Calculated properties

compound	symmetry	system	theory	remark	engineering tensile strain at peak stress [%]
aluminium antimonide	F-43m	under uniaxial tension along [100], all other stress components relaxed	GGA-PBEsol	not checked against measurements	27.5